a free-standing (111) slab of polar orthorhombic (Pca21) HfO₂ with 5 cation layers (spontaneous polarization along c, positive termination gains 2 F⁻ and negative termination has 2 O swapped for F, both per 45 Å²) was studied in LDA on r2SCAN+rVV10 geometries (remark: not checked against measurements), where its bulk energy of the parent phase with respect to monoclinic P21/c bulk equals 48.6 meV per cation and its E_vac(P+ face) − E_vac(P− face) equals 0.04 eV.